Computed values

Calculations on nitrogen in an interstitial position paired with silicon replacing hafnium in monoclinic hafnium dioxide (P2₁/c, No. 14) (charge 0, spin 1/2, about C1 symmetry, nucleus: O with 1 N at 1.33 Å and 2 Hf at 2.14 to 2.15 Å, 1.33 Å from the atom with the most spin) with PBEsol on HSE06 geometries (remark: this charge is never the stable one; the sign means little, as η is near 1) yield a ¹⁷O CQ of -10.1 MHz.

Calculations on a B atom (bonded to 3 Cl, and to O of the surface) of intact adsorbed BCl3 on bare a-InGaZnO₄ (adsorption density 0.86 nm⁻²) with HSE06 ΔSCF on r2SCAN+rVV10 geometries (remark: not checked against measurements; one small patch, and a learned potential made the glass; partly dissociated, with a bond stretched by over 18%; at best metastable, as a reacted form is lower) yield a B 1s core-level shift with respect to B bound to 3 Cl atoms in gaseous BCl₃ of -0.98 eV.

Calculations on the reaction O-SiH2I* + H → O-SiH2* + HI (ligand's removal by a hydrogen atom; following O-H* + SiH2I2 → O-SiH2I* + HI; the grafted Si is bonded to one O of the surface) on α-cristobalite SiO2(101) with 4.9 single silanols per nm² (1.63 nm² cell) with rev-vdW-DF2//r2SCAN+rVV10 (remark: not checked against measurements; no saddle was found) yield a forward barrier from the adsorbed state of 0.27 eV and an overall barrier height including desorption, max(Ej − Ei) over all states i and later states j of 0.27 eV.

Calculations on cobalt in an interstitial position paired with substitutional carbon in diamond cubic silicon (Fd3̄m, No. 227) (charge 0, spin 1/2, about C2v symmetry, nucleus: Co with 9 Si at 2.34 to 2.66 Å, part of the defect and with the most spin) with r2SCAN on HSE06 geometries (remark: not checked against measurements) yield a quadrupolar coupling constant CQ of ⁵⁹Co of -96.7 MHz.

Calculations on the reaction CFCO* → CF* + CO* on Ru(0001) with RPBE//rev-vdW-DF2 (remark: not checked against measurements) yield a reaction energy for separately adsorbed reactants and products of -1.54 eV.